Calculated properties

r2SCAN ΔSCF run on cubic yttrium oxide, yttrium-site titanium (Ti_Y), charge +1, on the Y site with 6 O at 2.28 Å, atom: Y with 6 O at 2.24 to 2.37 Å, 3.5 Å from the defect (remark: such values missed their lab check, which had only other elements) finished: Y 3d XPS chemical shift vs. the equivalent site in the defect-free crystal = 0.37 eV, Y 3d core-level shift with respect to the site-averaged pristine bulk value = 0.35 eV, Y 3d initial-state CLS vs. the equivalent site in defect-free bulk = 0.40 eV, final-state term of the Y 3d CLS (referenced to the equivalent site in the defect-free bulk) = -0.03 eV